Simulation summary

BaSr2NiS2O2 (P1)
functional: GAM
calculated band gap: 0.27 eV

P1 S3 Sn1 (R-3, No. 148), -1% [11-20] uniaxial strain
functional: DD-r2SCANH
calculated band gap: 2.31 eV

Ag3 Cu1 (P4/mmm, No. 123)
functional: HSE06
calculated band gap: 0.00 eV

Ir3 Sr1 Ti2 (P4/mmm, No. 123), at the lattice parameters of LaTi2Ir3
functional: vdW-DF3-opt2
calculated band gap: 0.00 eV